* BaAg2SnS4 (space group I222): r2SCAN r2SCAN electronic dielectric constant 5.96
* (100) Cd2ZnO3 surface (space group Imm2, no. 44): r2SCAN ionisation energy 5.8 eV